DFT results

C_O–Sc_Hf in ordered Hf0.5Zr0.5O2 in Pc (polar orthorhombic phase, Hf and Zr in alternate (001) planes, charge 0, spin 1/2, on the O site with 2 Hf and 1 Zr at a mean 2.11 Å, about C1 symmetry, nucleus: O with 2 Hf at 2.10 to 2.22 Å and 2 Zr at 2.12 to 2.34 Å, 4.64 Å from the atom with the most spin) was studied in HSE (remark: this charge is never the stable one), where its oxygen-17 hyperfine interaction tensor eigenvalue closest to zero equals -4.89 MHz, its ¹⁷O HFC principal value A_ii (second largest in magnitude) equals -4.91 MHz, its largest-magnitude principal value of the ¹⁷O hyperfine tensor equals -9.00 MHz and its core contribution to the ¹⁷O Fermi contact term equals 1.00 MHz.